DFT results

Formula; System; Functional; Remark; Transition level above valence band of Si0.75Ge0.25 (0/-1) [eV]
a Si vacancy with added H near the interface of SiO2 on Si0.75Ge0.25(001) strained to Si; 3.5 Å into the Si0.75Ge0.25 from interface 1; HSE; "one site in one model; a nearby site is lower; the defect moves or rebonds away from this site; this method missed its lab check"; 0.34